Computed values

crystal  space group  case  method  remark  result
Ga2In6Te7S  Amm2, #38  -2% axial strain in the [100] direction  DFT (PBE)  -  energy difference ΔE with respect to the unstrained lattice 2.010 meV per atom; applied uniaxial stress (σ > 0 for tension) -0.983 GPa
ZrCs2F4Br2  P4/mmm, #123  +2% axial strain in the [001] direction  SCAN  doubtful: it includes the strain energy of another functional's geometry  energy difference ΔE with respect to the unstrained lattice 3.410 meV per atom
potassium metaniobate  Pm-3m, #221  under biaxial strain of +0.75% in the (001) plane  DFT (PBEsol)  -  energy difference ΔE with respect to the unstrained lattice 1.821 meV per atom; ⟨σ_∥⟩ (tension positive) 3.360 GPa
zinc-blende ZnS  F-43m  +2% biaxial strain in the (111) plane, other dimensions held  DFT (PBEsol)  -  energy difference ΔE with respect to the unstrained lattice 8.144 meV per atom
Zn5S3SeTe  Imm2  -1% biaxial strain in the (001) plane  PET-OMAD-S (machine-learned potential)  -  energy difference ΔE with respect to the unstrained lattice 1.105 meV per atom; ⟨σ_∥⟩ (tension positive) -0.839 GPa
GeSiO4  Cmmm, #65  under biaxial strain of +3% in the (001) plane  rigid-ion Morse (force field)  -  energy difference ΔE with respect to the unstrained lattice 20.48 meV per atom; ⟨σ_∥⟩ (tension positive) 11.33 GPa
rock-salt silver monochloride  -  +1.5% axial strain in the [001] direction  DFT-LDA  -  energy difference ΔE with respect to the unstrained lattice 0.804 meV per atom; applied uniaxial stress (σ > 0 for tension) 0.871 GPa
Li7NaO4  Cm, #8  biaxially strained by +1% in the (010) plane, cell otherwise fixed  DFT (PBEsol)  -  energy difference ΔE with respect to the unstrained lattice 0.709 meV per atom; ⟨σ_∥⟩ (tension positive) 1.516 GPa
Sn3CdO4  -  sheet, +1% in-plane uniaxial strain perpendicular to the shortest lattice vector  MACE-MPA-0 (machine-learned potential)  -  energy difference ΔE with respect to the unstrained lattice 0.657 meV per atom; in-plane uniaxial stress (+ tensile, − compressive) 0.534 N/m
2H-WSe2  P63/mmc  -0.5% biaxial strain in the (0001) plane  GFN1-xTB (tight binding)  -  energy difference ΔE with respect to the unstrained lattice 0.604 meV per atom; ⟨σ_∥⟩ (tension positive) -1.037 GPa
ScGaN2  P3m1  +2% biaxial strain in the (11-20) plane, other dimensions held  DFT (PBE)  -  energy difference ΔE with respect to the unstrained lattice 10.06 meV per atom; ⟨σ_∥⟩ (tension positive) 6.063 GPa
Si5C4Ge  Imm2, #44  -3% uniaxial deformation along [010], cell otherwise fixed  r2SCAN meta-GGA  doubtful  energy difference ΔE with respect to the unstrained lattice 13.88 meV per atom
Sn4PbS5  I4/mmm, #139  -2% axial strain in the [110] direction  DFT (PBEsol)  -  energy difference ΔE with respect to the unstrained lattice 4.995 meV per atom; applied uniaxial stress (σ > 0 for tension) -3.385 GPa
Co2NiSi6  P-3m1  -0.5% biaxial strain in the (0001) plane  DFT (PBEsol)  doubtful  energy difference ΔE with respect to the unstrained lattice 0.683 meV per atom
Ga3InO6  Cm, #8  -1% axial strain in the [001] direction  DFT (PBE)  -  energy difference ΔE with respect to the unstrained lattice 0.393 meV per atom; applied uniaxial stress (σ > 0 for tension) -1.082 GPa
platinum disulphide  P-3m1, #164  +3% uniaxial deformation along [1-100], cell otherwise fixed  optB88-vdW  -  energy difference ΔE with respect to the unstrained lattice 10.41 meV per atom; applied uniaxial stress (σ > 0 for tension) 5.796 GPa
2H-gallium monoarsenide  -  +1.2% axial strain in the [0001] direction  DFT (PBEsol)  -  energy difference ΔE with respect to the unstrained lattice 1.333 meV per atom; applied uniaxial stress (σ > 0 for tension) 1.703 GPa
Sn3HfS7Se  Pm, #6  -1% axial strain in the [100] direction  PBE+D3(BJ)  -  energy difference ΔE with respect to the unstrained lattice 0.774 meV per atom; applied uniaxial stress (σ > 0 for tension) -1.054 GPa
HgCd4S5  Imm2, #44  under biaxial strain of +3% in the (001) plane  PET-MAD-S 1.6+D3(BJ) (machine-learned potential)  -  energy difference ΔE with respect to the unstrained lattice 4.469 meV per atom; ⟨σ_∥⟩ (tension positive) 0.965 GPa
HgCdSe2  P3m1, #156  -0.75% axial strain in the [1-100] direction  PET-OMat-S (machine-learned potential)  -  energy difference ΔE with respect to the unstrained lattice 0.216 meV per atom; applied uniaxial stress (σ > 0 for tension) -0.303 GPa
HfZrO4  Cmmm  +2% uniaxial strain along [001]  PET-OMAD-S+D3(BJ) (machine-learned potential)  -  energy difference ΔE with respect to the unstrained lattice 5.295 meV per atom; applied uniaxial stress (σ > 0 for tension) 6.892 GPa
In3PAs2  Pmm2, #25  under biaxial strain of -1% in the (001) plane  DFT (PBEsol)  -  energy difference ΔE with respect to the unstrained lattice 1.354 meV per atom; ⟨σ_∥⟩ (tension positive) -0.807 GPa
NiIrSi2  Pmn2_1, #31  under biaxial strain of -1.5% in the (001) plane  PET-OMAD-S (machine-learned potential)  -  energy difference ΔE with respect to the unstrained lattice 6.122 meV per atom; ⟨σ_∥⟩ (tension positive) -5.081 GPa
VZr2HfN4  Pmm2, #25  +1.2% axial strain in the [010] direction  PET-OMat-S (machine-learned potential)  -  energy difference ΔE with respect to the unstrained lattice 2.203 meV per atom; applied uniaxial stress (σ > 0 for tension) 5.115 GPa